Simulation summary

[RPBE//rev-vdW-DF2] the reaction CH3CH(CH3)NCCH3* → CH3C(CH3)NCCH3* + H* on Al/Cu-terminated θ-CuAl2(101): forward barrier Ea,fwd, referenced to the adsorbed reactant = 1.50 eV
[r2SCAN + Landauer transport] Zn-decorated Σ3(111)/[1-10] coherent twin GB in fcc-Rh, substitutional at Rh site, 3.2 solute atoms/nm² (remark: this method missed its lab check on pure metals' clean boundaries; may not be converged): additional specific resistance due to the solute = 0.183 fΩ m², specific resistance = 0.257 fΩ m², mean probability of electron backscattering at the interface = 36.2 %, Landauer conductance per unit cross-sectional area = 1.411 ×10¹⁵ S/m²